First-principles data

Crystal & Space group & Functional & Remark & E_f [eV/atom] \\
\hline
CoMoVTi & F4̄3m & DFT (PBEsol) & - & -0.22 \\
LaRhGe & P-6m2 & DFT (PBEsol) & - & -0.84 \\
YCd₂ & Fd3̄m & DFT-LDA & - & -0.35 \\
Sc4Ni3PtSb4 & P-43m & DFT (PBEsol) & - & -1.00 \\
RhIrBaC₂ & I4̄m2 & r2SCAN meta-GGA & doubtful: two programs disagree under PBEsol & 0.02 \\
NaBiOTe & P4/nmm & HSE06 hybrid DFT & - & -0.76 \\
Al₂Ga₃N₄P & Cm & SevenNet-l3i5 (machine-learned potential) & - & -0.67 \\
InTl₄Br₃I₂ & C2/m & r2SCAN+SOC & doubtful: it includes the strain energy of another functional's geometry & -0.85 \\